Calculated properties

We ran HSE06 hybrid DFT on Al2 Ca3 Ir6 Nb3 Zn1 (#22) (remark: doubtful: it includes the strain energy of another functional's geometry) and found that its CaNbIr<sub>2</sub>Al–CaNbIr<sub>2</sub>Zn mixing energy (I-4m2 endmembers as reference) is -6.599 meV atom⁻¹. When a neutral He interstitial defect in thallium manganese aluminum fluoride (TlMnAlF<sub>6</sub>) (#149) (27-atom cell) is calculated with HSE06 hybrid DFT, the calculated largest energy gap near the Fermi level is 5.463 eV, the calculated E<sub>gap</sub> (HOMO-LUMO) is 5.463 eV, the total spin magnetic moment of the cell is 15 μ_B and the highest spin moment of any atom is 4.475 μ_B.